Simulation summary

| formula | system | functional | remark | log10(k/s⁻¹) from the adsorbed state at 250 °C |
|---|---|---|---|---|
| amorphous SiO₂ with 4.1 OH/nm² | reaction O-H* + RuO4 → O-RuO3(OH)* at a full inhibitor layer of benzotriazole (bound by benzotriazole + OH* → C6H4N3* + H2O; 2.1 per nm²), at a gas pressure of 10 Pa, in a 1.45 nm² simulation cell | transition-state theory on rev-vdW-DF2//r2SCAN+rVV10 | not checked against measurements; one patch of a glass that a learned potential made; the slab has a lower form; with estimated vibrations | -1.7 |